Simulation summary

We ran r2SCAN+rVV10 on a BaAu2O4 (110)/WSe2 (0001) junction and found that its W_sep is 0.168 J/m2, its shortest interatomic distance across the interface is 2.67 Å and its interface dipole (ID) is 1.54 eV.

When Fd-3m ZrMo2(110) on R-3c LaAlO3(10-14) is calculated with r2SCAN+rVV10 (remark: this method failed a lab check: work of separation), the W_sep is 2.51 J/m2.